Ni4Sn [R-3m] was studied in r²SCAN, where its frequency of the lowest Γ-point optical mode (negative values denote imaginary frequencies) equals 81.58 cm⁻¹.
Br₂COS [P2₁/c] was studied in HSE06+D3(BJ), where its frequency of the lowest Γ-point optical mode (negative values denote imaginary frequencies) equals 29.43 cm⁻¹.
BrITeZr [R3m] was studied in rVV10, where its frequency of the lowest Γ-point optical mode (negative values denote imaginary frequencies) equals 55.97 cm⁻¹.
MnMoP₂ [P6₃/mmc] was studied in HSE06 (remark: doubtful), where its frequency of the lowest Γ-point optical mode (negative values denote imaginary frequencies) equals 77.27 cm⁻¹.
Re3Ge [Pm-3n] was studied in MACE-MPA-0 (machine-learned potential), where its frequency of the lowest Γ-point optical mode (negative values denote imaginary frequencies) equals -87.87 cm⁻¹.
Within MACE-MPA-0 (machine-learned potential), Al₄LaO₉Sc [Cm] is found to have a frequency of the lowest Γ-point optical mode (negative values denote imaginary frequencies) of -50.37 cm⁻¹.
Within Stillinger-Weber (force field), ordered Cd₀.₅Zn₀.₅Se₀.₂₅Te₀.₇₅ [P3m1] is found to have a frequency of the lowest Γ-point optical mode (negative values denote imaginary frequencies) of 38.14 cm⁻¹.
Within PET-OMAD-S (machine-learned potential), AgAlS₄Si [C2] is found to have a frequency of the lowest Γ-point optical mode (negative values denote imaginary frequencies) of 40.36 cm⁻¹.
Cd₂SeTe₅Zn₄ [P3m1] was studied in r²SCAN, where its frequency of the lowest Γ-point optical mode (negative values denote imaginary frequencies) equals 20.18 cm⁻¹.
Within PET-OMat-S (machine-learned potential), InAl5P3Sb3 [P3m1] is found to have a frequency of the lowest Γ-point optical mode (negative values denote imaginary frequencies) of 30.96 cm⁻¹.
C₈Si₅Ta₃ [P3m1] was studied in PET-OMat-S (machine-learned potential), where its frequency of the lowest Γ-point optical mode (negative values denote imaginary frequencies) equals 42.85 cm⁻¹.
Within PET-MAD-S 1.6 (machine-learned potential), Y4AsN2Se [P2/m] is found to have a frequency of the lowest Γ-point optical mode (negative values denote imaginary frequencies) of 118.2 cm⁻¹.
Within MACE-MPA-0 (machine-learned potential), Au7Ag2In2 [Immm] is found to have a frequency of the lowest Γ-point optical mode (negative values denote imaginary frequencies) of 38.61 cm⁻¹.
Within HSE06, AuCa₂MgN [P4/mmm] is found to have a frequency of the lowest Γ-point optical mode (negative values denote imaginary frequencies) of 58.57 cm⁻¹.
BaCs₂F₄ [I4/mmm] was studied in PBEsol, where its frequency of the lowest Γ-point optical mode (negative values denote imaginary frequencies) equals -64.65 cm⁻¹.
Ni₆PtW [P4/mmm] was studied in EAM (force field), where its frequency of the lowest Γ-point optical mode (negative values denote imaginary frequencies) equals 106.2 cm⁻¹.